At the GGA-PBE level, HfAl$_2$SnO$_6$ in P4/mmm, tetragonal shows a lowest zone-center optical phonon frequency (negative if imaginary) of -221.4 cm-1, a ⟨ε$_∞$⟩ of 6.788, a mean long-wavelength refractive index of 2.605 and a birefringence (n$_e$ − n$_o$) of -0.177.
According to Stillinger-Weber (force field), ZnHgSe$_2$ in P3m1, trigonal (under 1 GPa) has a lowest zone-center optical phonon frequency (negative if imaginary) of 56.77 cm-1.